Simulation summary

Crystal, Symmetry, Case, Functional, Remark, Result
Sn2Te3Se, #8, -, PW91, -, DOS near EF (about ±0.4 eV) 0.503 states/eV per atom
PtCu3Sn4, P2/m, "Zn substituting for Cu (site 3 of 3), 16.7% Zn", r²SCAN+SOC, -, DOS near EF (about ±0.4 eV) 0.368 states/eV per atom
ReMoS4, #12, -, DFT (PBE), -, DOS near EF (about ±0.4 eV) 0.413 states/eV per atom
Sn2CdPb3Se6, #65, -, DFT (LDA), -, DOS near EF (about ±0.4 eV) 0.085 states/eV per atom
Zr2Ti3N5, R-3m, "O substituting for N (next to 6 Ti), 6.67% O", DFT (PBE), -, DOS near EF (about ±0.4 eV) 0.402 states/eV per atom
Ga4Ti2Y, #139, "neutral interstitial H atom, 28-atom host supercell", DFT (LDA), -, DOS near EF (about ±0.4 eV) 0.709 states/eV per atom
Fe5Co4Ni, P4/mmm, "Cu substituting for Fe (next to 8 Co), 20% Cu", DFT (r2SCAN), -, DOS near EF (about ±0.4 eV) 0.589 states/eV per atom; spin polarization P close to the Fermi level -57.18 %; total magnetic moment per cell 19.2 μB; maximum local spin moment 3.006 μB
Al3Cu2, #164, "neutral Al on the Cu site, 30-atom host supercell", AM05, -, DOS near EF (about ±0.4 eV) 0.320 states/eV per atom
Al5Cu2Rh5Nb2, #99, -, DFT (LDA), "doubtful: the average over energy may be far from the value at the Fermi level itself, and can even change the other way", DOS near EF (about ±0.4 eV) 0.448 states/eV per atom
Co3Fe3Mn2, #166, -, DFT (PBE), -, DOS near EF (about ±0.4 eV) 0.961 states/eV per atom; spin polarization P close to the Fermi level 24.79 %; maximum local spin moment 2.587 μB
Al4CuRh, #97, "neutral Al on the Cu site, 24-atom host supercell", DFT (r2SCAN), -, DOS near EF (about ±0.4 eV) 0.394 states/eV per atom
In3PSb2, #156, "substitutional Sn impurity at the In site (next to 4 Sb), substitution level 1/12", optB88-vdW, -, DOS near EF (about ±0.4 eV) 0.121 states/eV per atom
spinel Ti2CuS4, -, "substitutional As impurity at the S site, 12.5% As-doped", DFT (r2SCAN), doubtful, DOS near EF (about ±0.4 eV) 0.345 states/eV per atom
CoCu3, Cmcm, -, DFT (PBEsol), -, DOS near EF (about ±0.4 eV) 0.735 states/eV per atom; spin polarization P close to the Fermi level -55.94 %; maximum local spin moment 1.548 μB
CuAu3, #221, -, DFT (r2SCAN), -, DOS near EF (about ±0.4 eV) 0.278 states/eV per atom
HfZrC, Pmn21, "W substituting for Hf, 1 in 8", DFT (LDA), -, DOS near EF (about ±0.4 eV) 0.599 states/eV per atom
PdSe, #164, "substitutional Cu impurity at the Pd site, substitution level 1/18", DFT (PBE), -, DOS near EF (about ±0.4 eV) 0.564 states/eV per atom
fluorite-type CuAl2, -, "substitutional Ge impurity at the Al site, 12.5% Ge-doped", DFT (r2SCAN), doubtful, DOS near EF (about ±0.4 eV) 0.281 states/eV per atom
IrRhAl4, I4/mmm, -, DFT (PBE), -, DOS near EF (about ±0.4 eV) 0.363 states/eV per atom
Ta6CN2, #162, "neutral C on the N site, 27-atom host supercell", DFT (r2SCAN), -, DOS near EF (about ±0.4 eV) 0.307 states/eV per atom
ZrCl3, #193, -, vdW-DF, doubtful, DOS near EF (about ±0.4 eV) 0.257 states/eV per atom
Ru2CoHf3B3, #38, -, DFT (LDA), "doubtful: the average over energy may be far from the value at the Fermi level itself, and can even change the other way", DOS near EF (about ±0.4 eV) 0.307 states/eV per atom
MoTiN2, #187, "substitutional Sb impurity at the Mo site, 25% Sb-doped", DFT (PBE), -, DOS near EF (about ±0.4 eV) 0.421 states/eV per atom
Ta4ZrC5, #166, "neutral Zr on the Ta site (site 2 of 2), 40-atom host supercell", r²SCAN+SOC, -, DOS near EF (about ±0.4 eV) 0.280 states/eV per atom
FeB4, #58, -, DFT (PBEsol), doubtful, DOS near EF (about ±0.4 eV) 0.299 states/eV per atom
V2Ti3Si3, #193, -, DFT (LDA), -, DOS near EF (about ±0.4 eV) 0.671 states/eV per atom
C40 TaSi2, P6222, "Ga substituting for Si, 16.7% Ga", DFT (PBE), -, DOS near EF (about ±0.4 eV) 0.247 states/eV per atom
B2 CdSr, -, "substitutional Zr impurity at the Sr site, 12.5% Zr-doped", PBEsol+SOC, -, DOS near EF (about ±0.4 eV) 0.742 states/eV per atom
TiZrSe4, #10, "neutral Zr self-interstitial, biaxial ε∥ = +2.4% on (100), 24 atoms/cell", DFT (LDA), -, DOS near EF (about ±0.4 eV) 0.467 states/eV per atom
SnTaS2Se2, #156, -, rev-vdW-DF2, -, DOS near EF (about ±0.4 eV) 0.345 states/eV per atom; arithmetic mean of the Voigt and Reuss shear moduli 24.08 GPa; Hill-averaged Young's modulus 59.92 GPa; C11 127.5 GPa; C12 32.76 GPa; C13 13.29 GPa
TaWSSe3, P3m1, "Cl substituting for S, 1 in 4", DFT (r2SCAN), -, DOS near EF (about ±0.4 eV) 0.251 states/eV per atom
TaNbCN, R3m, "neutral Ta-on-Nb antisite, 28-atom cell", TPSS, -, DOS near EF (about ±0.4 eV) 0.296 states/eV per atom